Computed values

BEEF-vdW on rev-vdW-DF2 geometries run on bare Al(111), ordered monolayer of the alkyne C14H26 (R-C≡CH → RCC* + ½ H2, R = dodecyl), 3.63 molecules per nm², 1 per cell (remark: this kind of calculation missed its lab check; such changes were mostly too negative; a thicker slab binds a little more weakly) finished: Φ_coated − Φ_uncoated = -1.15 eV
transition-state theory on PBEsol with r2SCAN+rVV10's prefactor run on isolated Ru adatom on strained Ag(111) (in-plane εxx = εyy = −1.5%) (remark: not checked against measurements; only a scale, as the barrier is under 3 kT) finished: jump rate per path along the easiest diffusion direction at 25 °C = 5.8e+11 s⁻¹, jump rate per path along the easiest diffusion direction at 100 °C = 7.1e+11 s⁻¹, jump rate per path along the easiest diffusion direction at 250 °C = 9e+11 s⁻¹, jump rate per path along the easiest diffusion direction at 400 °C = 1e+12 s⁻¹
RPBE//rev-vdW-DF2 run on dissociation of adsorbed Mo(NH2)(PF3) into adsorbed Mo(NH)(PF3) and H on Mo/N-terminated β-Mo2N(001) finished: activation barrier relative to the adsorbed reactant = 1.58 eV
r²SCAN run on amorphous indium zinc oxide with an atomic In:Zn ratio of 2:1, Zn atom (bonded to 4 O; 3.97 Å from the defect) at interstitial H (charge +1; as a hydroxyl; nearest metals Zn at 2.5 Å, In at 2.6 Å, In at 2.6 Å, Zn at 2.7 Å and In at 2.8 Å) (remark: such values missed their lab check; a learned potential made the glass) finished: ⁶⁷Zn quadrupole coupling C_Q (eQV_zz/h) = 18.3 MHz, ηQ = 0.16
ωB97M-V/SMD//B3LYP-D4 run on Zr-O bond breaking by HF2⁻(aq) in ZrO2 modeled as a Zr(OH)3-OZr(OH)3 cluster, no additional explicit H2O molecules, 1 mol/L etchant, path in which the incoming group first binds to the metal (remark: this method missed its lab check; the change with temperature is unreliable; the metal has fewer neighbors than in many solids, so may react far more easily than its film; the metal may hold too few waters; with so few waters the barrier may be far off; ωB97M-V's barriers on metals are below measured ones; forms with a further bridge, which can be much lower, were left out) finished: ΔG‡ at 80 °C (maximum rise in G from the reactants or any prior minimum) = 69.2 kJ mol⁻¹, log10 of the pseudo-first-order Eyring rate constant per bond in s⁻¹ at 80 °C and 1 mol/L etchant = 2.6
r2SCAN ΔSCF on r2SCAN+rVV10 geometries run on bare, unpassivated (-111) surface of the monoclinic polymorph of ZrO2, C atom (bonded to H, 2 C and Co; one of 5 alike) of intact adsorbed CoCp(CO)2, 0.75 nm⁻² coverage (remark: not checked against measurements) finished: initial-state part of the C 1s shift (relative to C bonded to H, 2 C and Co in gaseous CoCp(CO)2) = -0.17 eV
r2SCAN on HSE06 geometries run on wurtzite AlN (space group P63mc), Li on Al's site next to Zn on Al's site, charge -1, spin 1, about Cs symmetry, nucleus: Zn with 4 N at 1.98 to 2.04 Å, part of the defect, 3.16 Å from the atom with the most spin (remark: the isotropic part lacks core polarization) finished: isotropic part of the zinc-67 hyperfine coupling = -12.6 MHz, ⁶⁷Zn dipolar hyperfine coupling T (A∥ = a_iso + 2T) = -2.34 MHz
optB88-vdW//rev-vdW-DF2 run on dissociation of adsorbed CH3CH2I into adsorbed CH2CH2I and H on (CH3)3CN-precovered Mo(110) (2.9 (CH3)3CN per nm²), cell cross-section 1.75 nm^2 (remark: the same calculation in rev-vdW-DF2 missed its lab check on clean surfaces' barriers; the barrier may be too high, as the path starts above the reactants' lowest state; the path may rise further; any barrier to entering the layer is left out; only an estimate, as no saddle converged; further bonds break past the saddle) finished: TS energy vs. gas-phase reactant = -0.22 eV
HSE06 run on hexagonal La2O3 (space group P-3m1), F on O's site next to Hf on La's site, in its lowest form at each charge (remark: the supercell may bias an open shell's anisotropy; not checked against measurements) finished: linear strain dependence of the formation energy under in-plane biaxial tension on (001), defect charge -1, Fermi level pinned at the valence band edge = -91 meV/%, strain sensitivity of the defect formation energy under [100] uniaxial tensile stress, signed minimum over orientations (q = -1, Fermi level at VBM) = -78 meV/%, max. dE_f/dε over orientations (uniaxial stress ∥ [100], tensile ε > 0, q = -1, EF = E_VBM) = 31 meV/%
PBEsol on HSE06 geometries run on HfZrO4 (space group Pc), Ta on Hf's site next to a vacancy of O, polar orthorhombic phase, Hf and Zr in alternate (001) planes, charge -2, spin 1/2, on the O site with 1 Hf and 2 Zr at a mean 2.11 Å, about C1 symmetry, nucleus: O with 1 Hf at 2.05 Å, 1 Ta at 2.12 Å and 1 Zr at 2.15 Å, 2.12 Å from the atom with the most spin (remark: the sign means little, as η is near 1) finished: electric quadrupole interaction constant eQV_zz/h of O-17 = -1.88 MHz
HSE06-D3(BJ)//r2SCAN+rVV10 with a ωB97M-V cluster correction run on SiO2(101) (α-cristobalite, 4.9 single silanols/nm²), reaction O-Y(MeCp)2* + H2O → O-Y(MeCp)(OH)* + MeCpH (co-reactant's ligand exchange; following O-H* + Y(MeCp)3 → O-Y(MeCp)2* + MeCpH; the grafted Y is bonded to one O and one OH of the surface), slab area 1.63 nm² per cell (remark: not checked against measurements; includes a rearrangement of the surface) finished: E_ads before reaction (negative = bound) = -0.99 eV
RPBE on PBEsol geometries run on Au (space group Fm-3m), Re solute substituting for Au at the 60° dislocation with Burgers vector 1/2⟨110⟩, b = 1/2⟨110⟩, line direction ⟨110⟩, slip plane (111), defect spacing of 8.7 Å along the line (remark: the same calculation in r2SCAN missed its lab check in other metals; relaxed with another moment than this method's; only the best place tried, as it's hardly bound or is repelled) finished: binding energy to the dislocation (positive = attractive) = 0.05 eV